Computed values

Fd-3m TiW(100) [bcc (100)] on Fm-3m Pd(100)
functional: r²SCAN+rVV10
work of separation per unit area: 5.09 J/m2
shortest film–substrate distance: 2.32 angstrom
interfacial contact potential: -1.13 eV

F-43m AlAs(110) on Cmc21 Ge2ON2(110)
functional: r²SCAN+rVV10 with HSE06 band edges
valence band offset ΔEv (positive if lower in Ge2ON2): 2.81 eV
conduction band offset ΔEc (positive if lower in Ge2ON2): 0.332 eV

BaAg5(0001)/SrPd5(11-21) interface
functional: r²SCAN+rVV10
work of separation per unit area: 2.41 J/m2
shortest film–substrate distance: 2.64 angstrom
interfacial contact potential: 0.200 eV

BaBiO3(001)/4H SiC(0001)B interface, lattice match 2
functional: r²SCAN+rVV10
work of separation per unit area: 3.10 J/m2
shortest film–substrate distance: 1.62 angstrom
interface dipole: -1.77 eV

GaSb/In0.375Ga0.625As0.5625Sb0.4375 on GaSb(001)
functional: HSE06+SOC
conduction band offset ΔEc (positive if lower in GaSb): -0.553 eV
valence band offset ΔEv (positive if lower in In0.375Ga0.625As0.5625Sb0.4375): 0.181 eV
calculated Eg(GaSb): 0.589 eV
calculated Eg(In0.375Ga0.625As0.5625Sb0.4375): 0.216 eV

film of P2O5(100) on CdO(100)
functional: r²SCAN+rVV10 with HSE06 band edges
valence band offset ΔEv (positive if lower in CdO): -5.41 eV
conduction band offset ΔEc (positive if lower in CdO): 1.32 eV

Pmmn CuTe(001) on 6H SiC(0001)B
functional: r²SCAN+rVV10
remark: this method failed a lab check: work of separation
work of separation per unit area: 0.616 J/m2

monolayer ZrS3 stacked on monolayer PtTeSe
functional: r²SCAN+rVV10 with HSE06 band edges
remark: this method failed a lab check: barrier for holes
valence band offset ΔEv (positive if lower in ZrS3): 0.994 eV

F-43m CdS(110) on F-43m CdTe(110)
functional: r²SCAN+rVV10
work of separation per unit area: 0.273 J/m2
shortest film–substrate distance: 2.54 angstrom
interface dipole: 0.488 eV

HfSi on ZnS(001)
functional: r2SCAN
interfacial energy σ: -0.225 J/m2

Zr(10-11)/cubic TaN(100) interface
functional: r²SCAN+rVV10
work of separation per unit area: 3.95 J/m2
shortest film–substrate distance: 2.20 angstrom
interfacial contact potential: 0.745 eV

AgAlSe2(110) covered by NbSe2(0001), lattice match 3
functional: r²SCAN+rVV10 with HSE06 band edges
remark: this method failed a lab check: a barrier's change between two metals on one substrate
Ec − EF at the interface: 1.58 eV
EF − Ev at the interface: 0.730 eV

P63/mmc Hf(0001) on R-3m Ba3V2O8(0001)
functional: r²SCAN+rVV10
shortest film–substrate distance: 2.15 angstrom
interface dipole: 3.83 eV

P4/nmm TaMoN(001) on I4/mcm TlInSe2(211)
functional: r²SCAN+rVV10
shortest film–substrate distance: 2.82 angstrom
interface dipole: -1.37 eV

SrCu2O2(100)/ZnO(10-10) interface
functional: r²SCAN+rVV10
work of separation per unit area: 1.43 J/m2
shortest film–substrate distance: 1.90 angstrom
interface dipole: -0.851 eV

Cmcm NaAlF4(010) on P2/c InTaO4(110)
functional: r²SCAN+rVV10 with HSE06 band edges
valence band offset ΔEv (positive if lower in InTaO4): -2.69 eV
conduction band offset ΔEc (positive if lower in InTaO4): 1.25 eV

film of Ag2ZnSnS4(001) on ZnO(11-20)
functional: r²SCAN+rVV10 with HSE06 band edges
valence band offset ΔEv (positive if lower in ZnO): 0.766 eV
conduction band offset ΔEc (positive if lower in ZnO): -0.431 eV

Im-3m Na(100) on Pm-3m VIr3(100)
functional: r²SCAN+rVV10
work of separation per unit area: 1.91 J/m2
shortest film–substrate distance: 2.86 angstrom
interfacial contact potential: -2.49 eV

Fm-3m YSb(100) on I41/amd HfSiO4(110)
functional: r²SCAN+rVV10
shortest film–substrate distance: 2.24 angstrom
interface dipole: -0.258 eV

film of hexagonal MoTe2(0001) on CaF2(111)
functional: r²SCAN+rVV10 with HSE06 band edges
valence band offset ΔEv (positive if lower in CaF2): 4.88 eV
conduction band offset ΔEc (positive if lower in CaF2): -3.40 eV

Ni(111)/Al(111) interface
functional: r²SCAN+rVV10
work of separation per unit area: 4.01 J/m2
shortest film–substrate distance: 2.23 angstrom
interfacial contact potential: 0.902 eV

In5P3S3 (space group Cm)
functional: HSE06
calculated bandgap energy: 1.8 eV

cubic C(111)/P(010) interface
functional: r²SCAN+rVV10
shortest film–substrate distance: 1.91 angstrom

amorphous DyTaO4 on 4H-SiC
functional: r²SCAN with hybrid band edges
remark: a learned potential made the glass; this method failed a lab check: barrier for electrons; 4f levels left out
conduction band offset ΔEc (positive if lower in 4H-SiC): 0.363 eV

BeS(110)/Bi2O2Se(101) interface, lattice match 2
functional: r²SCAN+rVV10
work of separation per unit area: 0.400 J/m2
shortest film–substrate distance: 1.54 angstrom
interface dipole: 1.23 eV

Fm-3m Ir(111) on Cmcm Al2TiO5(010)
functional: r²SCAN+rVV10
shortest film–substrate distance: 2.03 angstrom
interface dipole: 0.0668 eV

LiF(100)/BaO(100) interface
functional: r²SCAN+rVV10
work of separation per unit area: 0.647 J/m2
shortest film–substrate distance: 2.02 angstrom
interface dipole: 0.995 eV

R3m InSe(0001) on I41/amd CaCrO4(100)
functional: r²SCAN+rVV10 with HSE06 band edges
valence band offset ΔEv (positive if lower in CaCrO4): 2.80 eV
conduction band offset ΔEc (positive if lower in CaCrO4): 0.364 eV

Pnma Cs2S(100) on I-4 Cu2ZnSnS4(001), fit 3
functional: r²SCAN+rVV10
shortest film–substrate distance: 2.39 angstrom

Im-3m Ta(110) on Fm-3m BaO(100)
functional: r²SCAN+rVV10
remark: this method failed a lab check: work of separation
work of separation per unit area: 1.69 J/m2

film of MgAl2O4(100) on Cu2ZnSnSe4(001), lattice match 2
functional: r²SCAN+rVV10 with HSE06 band edges
valence band offset ΔEv (positive if lower in Cu2ZnSnSe4): -3.64 eV
conduction band offset ΔEc (positive if lower in Cu2ZnSnSe4): 2.87 eV

trigonal Si3N4(10-10) covered by Zn(0001)
functional: r²SCAN+rVV10 with HSE06 band edges
remark: this method failed a lab check: a barrier's change between two metals on one substrate
Ec − EF at the interface: 3.90 eV
EF − Ev at the interface: 2.24 eV